DFT results

Crystal & Space group & Case & Theory & Remark & Result \\
\hline
Mo & Im-3m & solute Mg on the (110) surface, unreconstructed, with the step along [1-11], on the vicinal (5 4 -1) surface with terraces 11.5 Å wide, one Mg per 8.1 Å of step, relative to Mg in place of a top-layer Mo atom in the terrace's middle & RPBE on rescaled PBEsol geometries & not checked against measurements & site energy (in place of a step-edge Mo atom) -0.19 eV; site energy (in place of a top-layer Mo atom at the step's foot) 0.86 eV; site energy (attached to the step as an adatom, with the extra Mo atom at the bulk's energy) -0.36 eV; site energy (as an adatom on the terrace, with the extra Mo atom at the bulk's energy) 0.23 eV \\
a shorted capacitor of tetragonal (P42/nmc) HfO2 (100) between Ru(0001) electrodes & - & 8 cation planes thick, clamped to the polar phase's lattice, pseudocubic indices, fourfold axis in the plane along the polar phase's long axis, hcp Ru strained to fit the film, abrupt single-domain model & r²SCAN+rVV10 & the same calculation in HSE06 missed its lab check; the electrode is strained by up to 6.4%; the film's middle turned polar & electron barrier (mean of both interfaces) 2.31 eV; hole barrier (mean of both interfaces) 2.65 eV \\
β-Si3N4(0001) covered with NH2 (6.0 nm⁻²) and NH (6.0 nm⁻²) & - & band of the antisymmetric N-H stretch of weakly hydrogen-bonded NH2 bonded to Si (3 modes per cell) at the reacting site before the step N-H* + Si(nPr)(OMe)3 → N-Si(nPr)(OMe)2* + MeOH, 1.5 nm² cell & r²SCAN+rVV10 & such values missed their lab check in r2SCAN+rVV10 & harmonic wavenumber (intensity-weighted mean) 3600 cm-1; harmonic wavenumber with D in place of H 2654 cm-1 \\
a-Ga2O3 & - & Ga atom (bonded to 4 O; 2.70 Å from the defect) at interstitial H (charge -1; as a hydroxyl; nearest metals Ga at 2.5 Å, Ga at 2.5 Å, Ga at 2.7 Å, Ga at 3.2 Å and Ga at 3.2 Å) & HSE06 on r²SCAN geometries & such values missed their lab check; a learned potential made the glass; metals trap two of the electrons & quadrupole coupling C_Q of ⁷¹Ga 19.4 MHz \\
Ir(111) with its terrace covered by 8.8 F per nm² & - & etch step *IrF5 + *F → IrF6(g) (the Ir is an adatom, and takes F from the terrace), 1.02 nm² cell & r²SCAN+rVV10 & not checked against measurements; the open-shell product is less sure; the path was followed in a higher electronic state & desorption energy of the gaseous product 2.35 eV \\
Si0.5Ge0.5(100)-(2×1), with one F on each dimer atom & - & etch step (*Ge)2(*GeF)SiF + F2(g) → (*Ge)(*GeF)SiF2 + *GeF (F2 breaking the Si-Ge back bond), at the Si that starts bonded to F at 1.59, Ge at 2.38, Ge at 2.38 and Ge at 2.46 Å, whose 2.38 Å bond breaks, 1.22 nm² cell & RPBE//r²SCAN+rVV10 & not checked against measurements; one random arrangement of the alloy & reaction energy (from the separated reactants to the product) -5.66 eV \\
monoclinic hafnium dioxide & - & complex of interstitial hydrogen and hafnium-site yttrium, net spin 0 μB at charge 0 and 1 μB at charge -1 & HISS & one charge is never the lowest (negative U) & mass-weighted displacement ΔQ between the charge states (0/-1) 2.48 amu^½ Å; largest displacement of an atom between the charge states (0/-1) 0.20 Å \\
4H-carborundum & P63mc, no. 186 & complex of the carbon self-interstitial and silicon-site scandium, on the quasi-cubic site of Si, net spin 1 μB at charge 0 and 0 μB at charge -1, in a metastable form at charge -1 & HISS & - & mass-weighted displacement ΔQ between the charge states (0/-1) 1.10 amu^½ Å; largest displacement of an atom between the charge states (0/-1) 0.10 Å \\
Nb2O5 (amorphous) & - & one triplet O2 molecule, at one cell's lowest site, centred 1.17 Å from the nearest atom of the undisturbed glass, closest contact O to O 2.67 Å, at rest & r²SCAN+rVV10 & a learned potential made the glass; bonds of the glass change; the search can miss sites where the gas takes an electron or reacts; counted from a lower form of the glass & harmonic wavenumber of the guest with the glass held still (highest mode) 1600 cm-1; harmonic wavenumber of the guest with the glass held still (2nd highest mode) 180 cm-1; harmonic wavenumber of the guest with the glass held still (3rd highest mode) 170 cm-1; harmonic wavenumber of the guest with the glass held still (4th highest mode) 150 cm-1; harmonic wavenumber of the guest with the glass held still (5th highest mode) 100 cm-1; harmonic wavenumber of the guest with the glass held still (6th highest mode) 90 cm-1 \\
clean Cu(100) surface & - & Si atom (bonded to N and 3 C) of intact adsorbed SiMe3(NMe2), coverage 0.99 per nm² & r²SCAN ΔSCF on r²SCAN+rVV10 geometries & not checked against measurements & initial-state part of the Si 2p3/2 shift (relative to Si bonded to N and 3 C in gaseous SiMe3(NMe2), after adding the adsorbate-free surface's work function) 1.62 eV \\
atomic I on CH2CHCHCH2-precovered Ru(0001) (2.0 CH2CHCHCH2/nm²) & - & 1.02 nm² cell & optB88-vdW//rev-vdW-DF2 & the same calculation in rev-vdW-DF2 missed its lab check on clean surfaces & adsorption energy (negative if bound) -3.67 eV; change in adsorption energy from the clean surface (positive if weaker) -0.07 eV \\
alpha-quartz silicon dioxide & - & complex of interstitial copper and silicon-site tin, charge +2, spin 1/2, about C1 symmetry, nucleus: Cu with 4 O at 1.87 to 2.22 Å, part of the defect and with the most spin & PBEsol on HSE06 geometries & - & net spin on the atom (in its Voronoi cell) 0.610 electrons \\
first transition state in the aqueous cleavage of the Si-N bond of Si(OSiH3)2(NH2)-NHSiH3 (a cluster model of silicon oxynitride) by water (helped by NH3) & - & 3 further explicit waters, etchant at 1 mol/L, associative path; at this point: Si-O forms and H transfer & ωB97M-V/SMD//B3LYP-D4 & - & Si-N Wiberg bond order (bond to the leaving group) 0.76; intrinsic atomic orbital charge on the central Si 1.76 e; intrinsic atomic orbital charge on the leaving N -1.17 e; Si-O Wiberg bond order (forming bond) 0.41 \\
amorphous InGaZnO4 (cooled at 3 K/ps) & - & O atom (neighbours Zn at 1.97 Å (which has 4 O), Zn at 2.13 Å (5 O), In at 2.18 Å (6 O), In at 2.21 Å (5 O)), defect-free, quenched sample 8, 1 eV broadening, energy scale calibrated to ZnO's measured peak & r²SCAN with a full core hole & not checked against measurements; a learned potential made the glass & peak cross-section of the O K-edge absorption (1st of 3 peaks) 1.30 Mb; peak cross-section of the O K-edge absorption (2nd of 3 peaks) 0.55 Mb; peak cross-section of the O K-edge absorption (3rd of 3 peaks) 0.44 Mb \\
rock-salt magnesia & - & complex of a vacancy on the magnesium sublattice and magnesium-site gallium, charge +2, spin 3/2, about C2v symmetry, nucleus: Mg with 6 O at 2.03 to 2.20 Å, 4.78 Å from the atom with the most spin, mean of 2 alike & r²SCAN on HSE06 geometries & - & quadrupole coupling eQVzz/h of ²⁵Mg 2.55 MHz; net spin on the atom (in its Voronoi cell) 0.004 electrons \\
the aqueous cleavage of the Si-Si bond of SiF3-Si(SiH3)2GeH3 (a cluster model of SiGe) by HF & - & 3 further explicit waters, etchant at 1 mol/L, associative path & ωB97M-V/SMD//B3LYP-D4 & this method missed its lab check & electronic energy of the product complex relative to the separated reactants -155.9 kJ/mol \\